Simulation summary

* Sc2BiTe (space group R3m), point defect C_i[0], 28-atom host supercell: HSE03 density of states within about 0.4 eV of the Fermi level 0.414 states/eV per atom
* Rb2AuCl (space group R-3m): mBEEF hole mass (harmonic mean over directions) 3.012 m_e
* Al2InGaSe2S2 (space group Cm): SCAN+rVV10 mean electron effective mass 0.59 electron masses
* TiPd2In (space group P63/mmc), (10-10) surface, 11.4 Å film: r2SCAN+SOC density of states within about 0.2 eV of the Fermi level 0.658 states/eV per atom
* Ag2Cu7 (space group C2/m): MACE-MPA-0 (machine-learned potential) shear modulus (Hill average) 33.81 GPa, Young's modulus (Hill average) 92.28 GPa, Poisson's ratio (Hill average) 0.364, longitudinal speed of sound in a polycrystal 4.181 km/s, transverse speed of sound in a polycrystal 1.930 km/s, elastic Debye temperature 272.4 K
* YTiCu3Pd3 (space group Pm): WC (remark: doubtful: it includes the strain energy of another functional's geometry) energy of mixing from YTiPd6 and YTiCu6 in the Pmm2 structure -24.70 meV/atom
* (100) ScGeTaO6 surface (space group P42nm), film thickness 7.0 Å: HSEsol electron affinity 4.4 eV
* (001) Y2PbTe4 surface (space group C2/m), film thickness 13.6 Å: HSE12+SOC electron affinity 5.0 eV
* YHBrI (space group P-3m1), free-standing 2D crystal, 1-layer-thick film: HSE06+D3 (remark: doubtful) ionization potential 6.7 eV
* Hf4AlC2Se (space group P-6m2), point defect v_Se[0], 32-atom host supercell: r²SCAN density of states within about 0.4 eV of the Fermi level 0.268 states/eV per atom
* In3AlAsSb3 (space group P3m1), Sn substituting for Al, 1 in 4: r²SCAN substitution energy 0.6 eV
* (11-20) TlMnAsI6 surface (space group P312), film thickness 11.0 Å: HSE06 calculated band gap 2.4 eV
* (010) LaPdCuSn2 surface (space group P21/m), film thickness 8.9 Å: PET-OMat-S (machine-learned potential) surface energy 0.9 J/m²
* Fr5Br4I (space group Immm), (100) surface, 5.2 Å film: TASK ionization potential 5.4 eV
* YbFeGe (space group C2/m): HSE06 net magnetic moment 0.8 μB per atom
* (100) CaNiSb2 surface (space group P4/nmm), film thickness 10.8 Å: HSE06 (remark: doubtful: it includes the strain energy of another functional's geometry) surface energy 0.8 J/m²